W-for-Si substitution at the (110) twin interface in MnP-type NiSi, 1 solute atom per 0.68 nm² by RPBE (remark: not checked against measurements; the fracture surfaces are metastable) => Rice-Wang change in work of separation per solute atom, solute at its most stable site on either fracture surface (negative if embrittling) -0.09 eV
Ta at the Rh Σ3 (112)[1$\bar{1}$0] symmetric tilt GB (fcc), 1 solute atom per 0.71 nm² by GGA-PBEsol (remark: only its sign in r2SCAN was checked against measurements) => Rice-Wang change in work of separation per solute atom, solute at its most stable site on either fracture surface (negative if embrittling) -0.35 eV